Calculated properties

## Mg3Ag8 [C2/m]
DFT-r2SCAN results
imaginary part of the interband dielectric function at 0.5 eV: 68
imaginary part of the interband dielectric function at 0.75 eV: 25
imaginary part of the interband dielectric function at 1 eV: 10
imaginary part of the interband dielectric function at 1.25 eV: 5.9
imaginary part of the interband dielectric function at 1.5 eV: 3.7
imaginary part of the interband dielectric function at 2 eV: 1.9

## Y2RhPt [Pmc21]
DFT-r2SCAN results
imaginary part of the interband dielectric function at 0.5 eV: 61
imaginary part of the interband dielectric function at 0.75 eV: 33
imaginary part of the interband dielectric function at 1 eV: 34
imaginary part of the interband dielectric function at 1.25 eV: 31
imaginary part of the interband dielectric function at 1.5 eV: 26
imaginary part of the interband dielectric function at 2 eV: 19

## orthorhombic BaSr₂Ir [Cmcm]
r2SCAN+rVV10 results
imaginary part of the interband dielectric function at 0.5 eV: 26
imaginary part of the interband dielectric function at 0.75 eV: 21
imaginary part of the interband dielectric function at 1 eV: 20
imaginary part of the interband dielectric function at 1.25 eV: 16
imaginary part of the interband dielectric function at 1.5 eV: 15
imaginary part of the interband dielectric function at 2 eV: 13

## Nb2Co3Ge [P63/mmc]
DFT-r2SCAN results
imaginary part of the interband dielectric function at 0.5 eV: 62
imaginary part of the interband dielectric function at 0.75 eV: 59
imaginary part of the interband dielectric function at 1 eV: 49
imaginary part of the interband dielectric function at 1.25 eV: 45
imaginary part of the interband dielectric function at 1.5 eV: 34
imaginary part of the interband dielectric function at 2 eV: 24

## tetragonal Y₂AuAl [P4/mmm]
DFT-r2SCAN results
imaginary part of the interband dielectric function at 3 eV: 13
imaginary part of the interband dielectric function at 5 eV: 5.1

## Hf5ZrC4 [C2/m]
DFT-r2SCAN results
imaginary part of the interband dielectric function at 3 eV: 10
imaginary part of the interband dielectric function at 5 eV: 7.6

## Sr3YSe4 [Cmmm]
r2SCAN+rVV10 results
imaginary part of the interband dielectric function at 0.5 eV: 0.13
imaginary part of the interband dielectric function at 0.75 eV: 0.13
imaginary part of the interband dielectric function at 1 eV: 1.8
imaginary part of the interband dielectric function at 1.25 eV: 0.89
imaginary part of the interband dielectric function at 1.5 eV: 0.63
imaginary part of the interband dielectric function at 2 eV: 0.43

## tetragonal TiPd₉Al₂ [P4/mmm]
DFT-r2SCAN results
imaginary part of the interband dielectric function at 3 eV: 17
imaginary part of the interband dielectric function at 5 eV: 5.4

## orthorhombic Ca₂Ir₃Ga₅ [Ibam]
DFT-r2SCAN results
imaginary part of the interband dielectric function at 3 eV: 9.8
imaginary part of the interband dielectric function at 5 eV: 9.4

## monoclinic La₂Ga₃Ge₂ [C2/m]
DFT-r2SCAN results
imaginary part of the interband dielectric function at 0.5 eV: 37
imaginary part of the interband dielectric function at 0.75 eV: 28
imaginary part of the interband dielectric function at 1 eV: 25
imaginary part of the interband dielectric function at 1.25 eV: 26
imaginary part of the interband dielectric function at 1.5 eV: 22
imaginary part of the interband dielectric function at 2 eV: 23

## hexagonal MgAg₅ [P6̄2m]
DFT-r2SCAN results
imaginary part of the interband dielectric function at 3 eV: 1.4
imaginary part of the interband dielectric function at 5 eV: 3.8

## tetragonal Ca₂MgAg₂ [P4/mbm]
DFT-r2SCAN results
imaginary part of the interband dielectric function at 3 eV: 3.1
imaginary part of the interband dielectric function at 5 eV: 2.6

## cubic ScHfNiPt [F4̄3m]
DFT-r2SCAN results
imaginary part of the interband dielectric function at 0.5 eV: 80
imaginary part of the interband dielectric function at 0.75 eV: 23
imaginary part of the interband dielectric function at 1 eV: 14
imaginary part of the interband dielectric function at 1.25 eV: 8.6
imaginary part of the interband dielectric function at 1.5 eV: 7.9
imaginary part of the interband dielectric function at 2 eV: 8.8

## tetragonal ScRhPt₆ [P4/mmm]
DFT-r2SCAN results
imaginary part of the interband dielectric function at 3 eV: 16
imaginary part of the interband dielectric function at 5 eV: 7.7

## tetragonal Ba₂Pt₄Sn₃As [P4̄m2]
DFT-r2SCAN results
imaginary part of the interband dielectric function at 3 eV: 7.1
imaginary part of the interband dielectric function at 5 eV: 7.4

## monoclinic Ca₃PtZn₃ [C2/m]
DFT-r2SCAN results
imaginary part of the interband dielectric function at 0.5 eV: 96
imaginary part of the interband dielectric function at 0.75 eV: 42
imaginary part of the interband dielectric function at 1 eV: 30
imaginary part of the interband dielectric function at 1.25 eV: 21
imaginary part of the interband dielectric function at 1.5 eV: 16
imaginary part of the interband dielectric function at 2 eV: 10